Computed values

LuInV2O8 (space group I-4, tetragonal)
functional: PBEsol
minimum optical phonon frequency ω_min at the Γ point (imaginary modes negative): 119.2 1/cm

Al2BP2As (space group P3m1, trigonal), (10-10) plane strained biaxially by -1.5%
functional: PBEsol
minimum optical phonon frequency ω_min at the Γ point (imaginary modes negative): 80.45 1/cm
lattice thermal conductivity (κ_xx + κ_yy + κ_zz)/3 at room temperature: 38.60 W/(m·K)
lattice thermal conductivity κ_⊥ (normal to c) at room temperature: 42.78 W/(m·K)
c-axis phonon thermal conductivity κ_ph at room temperature: 30.26 W/(m·K)
lattice thermal conductivity (κ_xx + κ_yy + κ_zz)/3 at room temperature with one isotope per element: 38.86 W/(m·K)

Zr3Si5 (space group P-62m, hexagonal)
functional: HSE06
minimum optical phonon frequency ω_min at the Γ point (imaginary modes negative): 111.2 1/cm

CaAgSeCl (space group R-3m, rhombohedral)
functional: HSE06+D3
minimum optical phonon frequency ω_min at the Γ point (imaginary modes negative): 46.24 1/cm

PbCd3Se2Te2 (space group Amm2, orthorhombic)
functional: r2SCAN
minimum optical phonon frequency ω_min at the Γ point (imaginary modes negative): 20.50 1/cm
lattice thermal conductivity (κ_xx + κ_yy + κ_zz)/3 at room temperature: 1.182 W/(m·K)
lattice thermal conductivity (κ_xx + κ_yy + κ_zz)/3 at room temperature with one isotope per element: 1.186 W/(m·K)

VCu3 (space group Pm-3m, cubic)
functional: HISS
minimum optical phonon frequency ω_min at the Γ point (imaginary modes negative): 147.6 1/cm

Cd2MgSeTe2 (space group P3m1)
functional: r2SCAN
minimum optical phonon frequency ω_min at the Γ point (imaginary modes negative): 27.76 1/cm
lattice thermal conductivity (κ_xx + κ_yy + κ_zz)/3 at room temperature: 4.654 W/(m·K)
lattice thermal conductivity κ_⊥ (normal to c) at room temperature: 4.951 W/(m·K)
lattice thermal conductivity (κ_xx + κ_yy + κ_zz)/3 at room temperature with one isotope per element: 4.743 W/(m·K)

Sn4GeSi3 (space group Pmm2)
functional: r2SCAN
minimum optical phonon frequency ω_min at the Γ point (imaginary modes negative): 44.89 1/cm

Sc2HfZnN (space group P4/mmm, tetragonal)
functional: PET-OMat-S (machine-learned potential)
minimum optical phonon frequency ω_min at the Γ point (imaginary modes negative): 113.5 1/cm

titanium dioxide (TiO2) (space group Pna2_1, orthorhombic)
functional: PBEsol
minimum optical phonon frequency ω_min at the Γ point (imaginary modes negative): 22.84 1/cm

SrPdAuSi2 (space group I-4m2, tetragonal), [110] axis strained uniaxially by -2.4%
functional: PBEsol
minimum optical phonon frequency ω_min at the Γ point (imaginary modes negative): 59.60 1/cm

RhAgCu4 (space group F-43m)
functional: HISS
minimum optical phonon frequency ω_min at the Γ point (imaginary modes negative): 52.52 1/cm

V2Ru3Zn (space group P4/mmm)
functional: PBEsol
minimum optical phonon frequency ω_min at the Γ point (imaginary modes negative): 118.1 1/cm
ab-plane electron-phonon resistivity at room temperature: 25.91 micro-ohm cm
ρ_ph(300 K) along c: 136.9 micro-ohm cm
total EPC strength λ: 0.607
electron mean free path (EMFP) at room temperature: 11.33 nm

Si5CGe4 (space group I-4m2, tetragonal), at 3 gigapascals
functional: r2SCAN
minimum optical phonon frequency ω_min at the Γ point (imaginary modes negative): 82.04 1/cm

Ba2GaNbO6 (space group Fm-3m), +1.5% biaxial strain in the (111) plane
functional: PBEsol
minimum optical phonon frequency ω_min at the Γ point (imaginary modes negative): 115.8 1/cm
one-third of the trace of the high-frequency dielectric tensor: 5.161
directionally averaged long-wavelength refractive index: 2.272
optical anisotropy Δn (n_e − n_o): -0.013

wurtzite boron phosphide, [0001] axis strained uniaxially by -3.6%
functional: LDA
minimum optical phonon frequency ω_min at the Γ point (imaginary modes negative): 198.5 1/cm
one-third of the trace of the high-frequency dielectric tensor: 9.155
directionally averaged long-wavelength refractive index: 3.026
optical anisotropy Δn (n_e − n_o): 0.026
measured: unstrained BP (F-43m): refractive index 3; unstrained BP (zinc-blende, F-43m): electronic permittivity 8.2

FrRb2Ag3Sb2 (space group R-3m)
functional: PET-MAD-S 1.6 (machine-learned potential)
minimum optical phonon frequency ω_min at the Γ point (imaginary modes negative): 31.76 1/cm

ordered IrPTe0.75S0.25 (space group R3, rhombohedral), (0001) plane strained biaxially by +3%
functional: r2SCAN
minimum optical phonon frequency ω_min at the Γ point (imaginary modes negative): 93.84 1/cm

nickel germanide (NiGe) (space group P4/nmm, tetragonal), in the NiSi lattice
functional: HSE06
minimum optical phonon frequency ω_min at the Γ point (imaginary modes negative): 159.2 1/cm

ordered Cd0.25Zn0.75O (space group P-4m2, tetragonal)
functional: MACE-MPA-0+D3(BJ) (machine-learned potential)
minimum optical phonon frequency ω_min at the Γ point (imaginary modes negative): 63.77 1/cm

Ir4Ni (space group R-3m, rhombohedral), (0001) plane strained biaxially by -2%
functional: r2SCAN
minimum optical phonon frequency ω_min at the Γ point (imaginary modes negative): 68.24 1/cm

ScInCO (space group R-3m)
functional: PBEsol
minimum optical phonon frequency ω_min at the Γ point (imaginary modes negative): 67.72 1/cm

Hf4N (space group Pm-3m, cubic)
functional: PBEsol
minimum optical phonon frequency ω_min at the Γ point (imaginary modes negative): 120.5 1/cm

LaNi2PC (space group Cmcm, orthorhombic)
functional: PBEsol
minimum optical phonon frequency ω_min at the Γ point (imaginary modes negative): 113.1 1/cm

Ti3VIn2 (space group P4/mmm, tetragonal), at 10 gigapascals
functional: HISS+SOC
minimum optical phonon frequency ω_min at the Γ point (imaginary modes negative): 87.94 1/cm

In4GaAs2Sb3 (space group R3m)
functional: PET-OMat-S (machine-learned potential)
minimum optical phonon frequency ω_min at the Γ point (imaginary modes negative): 24.96 1/cm

chalcopyrite cadmium tin phosphide (space group I-42d, tetragonal)
functional: MACE-MPA-0 (machine-learned potential)
minimum optical phonon frequency ω_min at the Γ point (imaginary modes negative): 52.42 1/cm

Mg2Zr2Cd (space group I4/mmm, tetragonal)
functional: WC
minimum optical phonon frequency ω_min at the Γ point (imaginary modes negative): 99.83 1/cm

In3ScO6 (space group R-3)
functional: PBEsol
minimum optical phonon frequency ω_min at the Γ point (imaginary modes negative): 88.91 1/cm
one-third of the trace of the high-frequency dielectric tensor: 4.822
directionally averaged long-wavelength refractive index: 2.196
optical anisotropy Δn (n_e − n_o): -0.038

ScZrIn (space group I4mm)
functional: PBEsol
minimum optical phonon frequency ω_min at the Γ point (imaginary modes negative): 128.3 1/cm

Ba2Cu3AgO4 (space group C2/m, monoclinic), [010] axis strained uniaxially by -2%
functional: PBEsol
minimum optical phonon frequency ω_min at the Γ point (imaginary modes negative): 19.35 1/cm
one-third of the trace of the high-frequency dielectric tensor: 6.276
directionally averaged long-wavelength refractive index: 2.505

Pb3CdS2Se2 (space group R3m), +3.6% shear strain between [11-20] and [1-100]
functional: HSE06
minimum optical phonon frequency ω_min at the Γ point (imaginary modes negative): 29.58 1/cm